{"compound": "tetragonal La2CuZn", "space_group": "P4/mmm", "method": "r2SCAN meta-GGA", "electrons per atom (filled shells, La 5d)": 2.5, "band centre from the Fermi level (filled shells, La 5d) [eV]": -1.73, "electrons per atom (filled shells, La 4f)": 0.2, "band centre from the Fermi level (filled shells, La 4f) [eV]": -1.19, "electrons per atom (filled shells, Cu 3d)": 9.7, "band centre from the Fermi level (filled shells, Cu 3d) [eV]": -3.02}
{"compound": "trigonal TlAgTeBr6", "space_group": "P312", "method": "r2SCAN+rVV10", "calculated least direct gap with spin-orbit coupling [eV]": 1.59}
{"compound": "tetragonal Ni9Zn2Sn", "space_group": "P4/mmm", "method": "r2SCAN meta-GGA", "formation energy [eV/atom]": -0.10}
{"compound": "orthorhombic BiSb3", "space_group": "Pmm2", "method": "r2SCAN+rVV10", "nearest neighbours (Sb–Sb) [Å]": 2.89, "nearest neighbours (Bi–Sb) [Å]": 2.96}